gas-phase dissociative electron attachment e⁻ + InMe(NMe2) → In(NMe2)⁻ + CH3; PBE0-D3(BJ)//ωB97X-D3(BJ) (remark: not checked against measurements); thermochemical onset at 0 K 0.58 eV
(Zn, Mo)-codoped w-GaN with Zn on 6.25% and Mo on 2.08% of cation sites, fully relaxed, single Ga44Zn3MoN48 SQS, single domain; LDA (remark: not checked against measurements); elastic stiffness constant C11 350 GPa; elastic stiffness constant C12 137 GPa; elastic stiffness constant C13 101 GPa; elastic stiffness constant C33 379 GPa; elastic stiffness constant C44 90 GPa
NiSi(111), Ni/Si-terminated: cyclo[CH2CH2CH2CHCH]* → cyclo[CH2CH2CHCHCH]* + H*; r2SCAN+rVV10//rev-vdW-DF2 (remark: not checked against measurements); ΔE_rxn (species adsorbed separately) -0.77 eV
aqueous-phase Si–O bond scission by HF + H3O⁺ in the SiO2 model cluster Si(OSiH3)3-OSiH3, 3 extra explicit H2O, [preassociated etchant] = 1 M, associative mechanism; ωB97M-V/C-PCM//B3LYP-D4 (remark: this method missed its lab check); effective activation Gibbs energy at 25 °C (maximum rise above the lowest preceding minimum, reactants included) 94.3 kJ/mol; lg(k/s⁻¹) per bond from Eyring theory at 25 °C and c(preassociated etchant) = 1 mol/L -3.7
amorphous SiO2 with 4.1 OH per nm², reaction O-SiHMe(OEt)* + H2O → O-SiHMe(OH)* + EtOH (co-reactant's ligand exchange; following O-H* + SiHMe(OEt)2 → O-SiHMe(OEt)* + EtOH; the grafted Si is bonded to one O of the surface), 1.45 nm² cell; transition-state theory on ωB97M-V//r2SCAN+rVV10 with a CCSD(T) cluster correction (remark: r2SCAN+rVV10 missed its lab check on barriers; one patch of a glass that a learned potential made); log10 k (s⁻¹) for barrier crossing from the adsorbed state, 300 °C 2.4; log10 k (s⁻¹) for barrier crossing from the adsorbed state, 400 °C 3.6
Cl substituting for one Ta atom in the first layer of the Ta(110) surface, chlorine relaxes away from the ideal site; BEEF-vdW on rescaled rev-vdW-DF2 geometries (remark: the same calculation in rev-vdW-DF2 missed its lab check on pure metals); substitution energy of Cl for Ta (Cl referenced to gas-phase HCl minus ½ H2, Ta to solid Ta) -1.08 eV; E_segr from a like site at 4.6 Å depth to this site (negative if exothermic) -3.73 eV
clean RuAl(110), C atom (in CH3AlCl; bonded to 3 H and Al) of reacted AlMeCl2 (split into CH3AlCl (on Ru) and Cl (on Al and Ru)), adsorbate coverage of 1.00 per nm²; r2SCAN ΔSCF on r2SCAN+rVV10 geometries (remark: not checked against measurements; other products may be lower); core-level C 1s binding-energy shift (relative to C bonded to 3 H and Al in gaseous AlMeCl2, after adding the adsorbate-free surface's work function) -2.53 eV; initial-state part of the C 1s shift (relative to C bonded to 3 H and Al in gaseous AlMeCl2, after adding the adsorbate-free surface's work function) -0.39 eV; final-state (screening) part of the C 1s shift (relative to C bonded to 3 H and Al in gaseous AlMeCl2, after adding the adsorbate-free surface's work function) -2.14 eV
am-InGaZnO4, O atom (neighbours Zn at 1.92 Å (which has 5 O), Zn at 2.00 Å (4 O), In at 2.09 Å (6 O), In at 2.51 Å (6 O); 2.52 Å from the defect) at interstitial H (charge 0; as H on metal; nearest metals Zn at 1.7 Å, In at 2.1 Å, In at 2.7 Å, In at 3.1 Å and Ga at 3.3 Å); LAK on r2SCAN geometries (remark: a learned potential made the glass; the structure isn't a minimum in HSE06; this form is never the stable one in HSE06); isotropic hyperfine interaction constant of the ¹⁷O nucleus -35.4 MHz; ¹⁷O HFC tensor principal value of least magnitude -18.7 MHz; intermediate-magnitude principal value of the ¹⁷O hyperfine tensor -18.9 MHz; ¹⁷O hyperfine principal value (largest in magnitude) -68.6 MHz
Pt (space group Fm-3m), H–vacancy complex, H adjacent to 3 Pt; r²SCAN (remark: run without spin, though r2SCAN would give the crystal moments); minimum H-Pt distance 1.81 Å; off-centre distance of hydrogen from the closest ideal platinum site (vacated) 1.43 Å
pair of neutral Ar and Kr atoms in vacuum, lowest state found, φ defined by V(r) = (Z_1Z_2e²/4πε_0r)φ(r); scalar-relativistic r2SCAN (remark: this method missed its lab check on noble gases' repulsion below 80 eV); interatomic screening function at 3 Å separation 5.9e-05; interatomic screening function at 3.25 Å separation 2.05e-05; interatomic screening function at 3.5 Å separation 4.48e-06
the reaction MoO2Br2* → MoOBr2* + O* on Mo(110) precovered with 10.7 NH per nm², 1.12 nm² cell; optB88-vdW//rev-vdW-DF2 (remark: the same calculation in rev-vdW-DF2 missed its lab check on clean surfaces' barriers; the layer rearranges into a higher form than its reference, and a lower one may exist; no saddle, and the path may rise further); maximum energy along the proposed reaction path, relative to the adsorbed reactant 0.61 eV; E_max of the proposed path vs. gas-phase reactant -2.27 eV
tetragonal Mo5Si3; LAK (remark: not checked against measurements); total Fermi surface area, summed over both spins 18.8 Å⁻²; Fermi velocity averaged over the Fermi surface 3.99 ×10⁵ m/s; DOS at E_F 0.453 states/(eV atom)
a-SiCN:H with 39 at.% H (modeled as Si36N22C28H54), reaction Si-H + HF → Si-F + H2 of one molecule with one Si-H bond, at one 1.49 Å bond picked for a low transition state, with the attacked Si bonded to 1 H, 2 N and 1 C, and the leaving H to 1 Si, in the product; r2SCAN+rVV10 (remark: the glass is a bond-switching model); distance between the attacked Si and the F of the molecule 1.62 Å
lanthanum-doped wurtzite Al0.67Sc0.33N (4.17% of cation sites), fully relaxed, single Al30Sc16La2N48 SQS, single domain; r2SCAN+rVV10; electronic (clamped-ion) part of the piezoelectric coefficient e33 -0.53 C/m²; relaxed-ion minus clamped-ion piezoelectric constant e33 3.01 C/m²; clamped-ion elastic stiffness constant c33 355 GPa
CuAl2 (space group I4/mcm), Pd on Al's site; PBEsol + defect scattering theory (remark: not checked against measurements); orientationally averaged specific residual resistivity (dilute limit) 6.56 μΩ cm per at.%
Si, substitutional rhodium atom (RhSi), defect charge 0, electron spin 1/2, point symmetry close to C_3v; HSE (remark: sensitive to the k-mesh); sum of Rh atomic spin populations 0.24 electrons; sum of Si atomic spin populations 0.76 electrons
Ga dangling bond (back-bonds to two As and one O) near Al2O3 on In0.5Ga0.5As(001) with a cation-terminated surface, 0.5 Å into the In0.5Ga0.5As from interface 1, the upper cation-terminated (001) face of In0.5Ga0.5As against Al2O3, total charge 0, reaction: Ga• + H2O → Ga-OH + H; HISS + transition-state theory with a kT/h prefactor (remark: one path at one site in one model; the dangling bond's spin starts on another atom; the released atom ends up bonded, not free; the reactants have a lower arrangement; not checked against measurements); order of magnitude, log10(k/s⁻¹), of the forward rate with zero-point vibrational energy correction at 125 °C 1.4; order of magnitude, log10(k/s⁻¹), of the forward rate with zero-point vibrational energy correction at 400 °C 6.3
exchange reaction RhCl3(g) + Si2H6(g) → RhHCl2(g) + SiH3SiH2Cl(g); CCSD(T)//ωB97X-D3(BJ) (remark: not checked against measurements; a ground state's spin is unsure; a large T1 diagnostic); 298 K reaction enthalpy -102.7 kJ/mol
α-Al2O3, phosphorus substituting for oxygen (PO), q = +5, P relaxed into a vacancy–P_i-like complex, phonon–electron scattering omitted, n_def = 1 × 10^20 cm^-3, directional avg.; PBEsol (partly with r2SCAN force constants) + T-matrix and Boltzmann transport (remark: the same calculation in r2SCAN missed its lab check on dopants that give free carriers; the defect's scattering is probably a little low); lattice thermal conductivity κ_L at room temperature for a boundary mean free path of 20 nm 8.65 W m-1 K-1; lattice thermal conductivity κ_L at room temperature for a boundary mean free path of 100 nm 12.5 W m-1 K-1; lattice thermal conductivity κ_L at room temperature for a boundary mean free path of 1000 nm 17.9 W m-1 K-1
the reaction CCCC* → CCC* + C* on Si-terminated TaSi2(10-12); harmonic transition-state theory on r2SCAN+rVV10//rev-vdW-DF2 (remark: the same calculation in rev-vdW-DF2 missed its lab check on barriers; the surface itself rearranges; a lower minimum than the products' lies just after the saddle); log10 of the reverse rate coefficient in s⁻¹ per surface site at 300 °C, for unit coverages of the reacting species 2.4
4H-SiC, complex of nitrogen substituting for carbon and hydrogen at an interstitial site (N_C–H_i), 4H polytype, charge +1, spin 1/2, on the quasi-cubic site of C, about Cs symmetry, nucleus: C with 4 Si at 1.89 to 1.90 Å and 1 H at 2.06 Å, 2.06 Å from the atom with the most spin, mean of 2 alike; DD-PBE0 on HSE06 geometries (remark: this charge is never the stable one); A_iso(¹³C) 23.7 MHz; anisotropic ¹³C HFC A_aniso (A∥ = A_iso + 2A_aniso) 6.14 MHz; integrated spin magnetization in the atom's Voronoi volume 0.057 electrons
F-43m SiGe containing 7.3×10²⁰ cm⁻³ of Tl_Ge defects (3.12% of Ge sites), atomically ordered alloy, neutral dopants on a regular lattice, r2SCAN cell of the dopant-free crystal, SOC off; LAK on r2SCAN geometries (remark: the same calculation in HSE06 missed its lab check); calculated Δ(E_C − E_V) of the pristine host with the same density p of jellium-compensated holes 0.015 eV; m*_h,opt of the undoped host at matched carrier density with jellium compensation 0.335 m0; unscreened plasma frequency ħω_p (undoped host, same hole density, compensating jellium) 1.74 eV
non-crystalline In-Zn oxide of metal composition In:Zn = 1:3, In atom (bonded to 6 O; 3.39 Å from the defect) at an O vacancy holding two H (charge 0; as two H on metals; the missing O was bonded to 1 In and 3 Zn; nearest metals Zn at 2.1 Å, Zn at 2.1 Å, Zn at 2.3 Å, In at 2.3 Å and Zn at 3.2 Å); r²SCAN (remark: not checked against measurements; a learned potential made the glass; with the core hole its sign may differ); ΔE_B(In 1s, initial state) with respect to the pristine-film In average -0.22 eV; initial-state In 1s core-level binding energy shift relative to the same atom in the defect-free structure -0.08 eV
monoanion [ZnCl2(OH)(H2O)]⁻ in water solution, tetrahedral coordination, spin singlet; ωB97M-V/SMD//B3LYP-D4 with 12 explicit outer waters; intrinsic atomic orbital charge summed over the explicit outer waters -0.22 e